Calculated properties

According to r2SCAN+rVV10, Pb2ThF8 (C2/m) has a volume of 14.6 A^3/atom.
At the r2SCAN+rVV10 level, RbYMgTe3 (P2_1/m) shows a formation energy from the elements of -1.43 eV/atom.
According to DFT-r2SCAN, Nb6MnAs2 (P-62m) has a bulk modulus B of 182 GPa.
At the DFT-HSE06 level, C6H7ClCoN2O3 (P21/c) shows a computed energy band gap of 3.17 eV.
At the r2SCAN+U level, V3O5F (P2/m) shows an avg. Bader vol. (V) of 7.2 Å³, an avg. Bader vol. (O) of 11.8 Å³ and an avg. Bader vol. (F) of 11.4 Å³.
According to r2SCAN+U, V2O3F3 (P1) has a band gap pressure coefficient of -11.6 meV/GPa, a computed ∂E_g/∂(ln V) of 0.26 eV, a computed a_V (lowest direct gap) of 0.17 eV, a d(log moment)/d(log volume) of 0.41 and an incompressibility K of 22.8 GPa.
At the DFT-r2SCAN level, L12 Ni3Ge (Pm-3m) shows a closest Ni–Ge contact distance of 2.50 Å and a d_NN(Ni–Ni) of 2.50 Å.
At the DFT-r2SCAN level, LaZr2Sn (Cmcm) shows an absolute local spin moment on La including SOC of 0.19 Bohr magnetons and a total spin moment M_spin with spin–orbit coupling (SOC) of 0.52 μB per formula unit.
At the DFT-r2SCAN level, Sc4RuGa3 (P4/mmm) shows an unscreened free-carrier plasma energy ħω_p of 3.39 eV, a lowest principal unscreened plasma frequency of 3.04 eV, a lowest plasmon energy of 14.11 eV, a solar absorptance of an opaque sample of 44 %, a luminous transmittance T_lum for a 10 nm thin film of 18 % and an energy width ΔE of the hyperbolic window of 0.00 eV.
At the DFT-r2SCAN level, La2YCu2Al7 (R-3m) shows a Drude plasma energy ħΩ_p of 3.48 eV, a Fermi velocity v_F (rms) of 4.81 ×10⁵ m/s, a bulk resistivity × electron mean free path of 22.0 ×10⁻¹⁶ Ω m², a lowest plasma frequency ω_p of 3.02 eV, a largest principal value of ω_p of 3.69 eV and a resistivity scaling figure of merit ρλ for the best axis of 19.7 ×10⁻¹⁶ Ω m².
At the DFT-r2SCAN level, Hf5C4N (Immm) shows a Hf 5d PDOS per atom integrated over occupied states of 2.6, a centre of gravity of the occupied Hf 5d states with respect to the Fermi energy of -4.08 eV, a C 2p PDOS per atom integrated over occupied states of 3.4, a centre of gravity of the occupied C 2p states with respect to the Fermi energy of -3.32 eV, a N 2p PDOS per atom integrated over occupied states of 4.2 and a centre of gravity of the occupied N 2p states with respect to the Fermi energy of -4.77 eV.
At the DFT-r2SCAN level, Nb2Ni3Zn (Fmmm) shows a formation energy from the elements of -0.19 eV/atom.
At the DFT-r2SCAN level, YCuGa3 (I-4m2) (remark: metallic, and in good metals electrons carry most of the heat) shows a B/G of 1.80, a longitudinal wave speed c_L of 4.92 km s⁻¹, a shear wave velocity of 2.78 km s⁻¹, a mean sound speed of 3.09 km s⁻¹, a Debye temperature θ_D of 355 K and a κ_ph,min of 0.86 W/(m K).
According to DFT-r2SCAN, Ba2CaAg6 (P6/mmm) has an energy width ΔE of the hyperbolic window of 0.00 eV and a mean interband ε″ (800–2500 nm) of 24.
At the r2SCAN+U shifted to the HSE06 gap level, Li5TiCl8 (Cmmm) shows a refractive index in the long-wavelength limit of 1.75, an electronic contribution to the dielectric constant of 3.07, a n at 589 nm of 1.78, a zero-frequency electronic birefringence Δn(0) of 0.030, a Δn(589 nm) of 0.035 and a V_d of 35.
According to DFT-r2SCAN, Mg3Al14O24 (Cm) has an elastic constant C11 of 383 GPa, an elastic constant C12 of 90.1 GPa, an elastic constant C13 of 116 GPa, an elastic constant C22 of 396 GPa, an elastic constant C23 of 137 GPa and an elastic constant C33 of 345 GPa.